DFT results

Calculations on a surface Al atom (bonded to 3 O, and to O of the adsorbate; 0.3 Å above the adsorbate-free surface's top heavy atom; one of 2 alike) beside intact adsorbed CoCp(CO)2 on clean α-Al2O3(0001) surface (at a coverage of 0.73/nm²) with r2SCAN ΔSCF on r2SCAN+rVV10 geometries (remark: its lab check passed, but had no case like this) yield a ΔBE(Al 2p3/2) vs. the substrate peak of 0.05 eV, a ΔBE_initial(Al 2p3/2) vs. substrate peak of -0.29 eV and a final-state component of the Al 2p3/2 CLS (referenced to the substrate line) of 0.34 eV.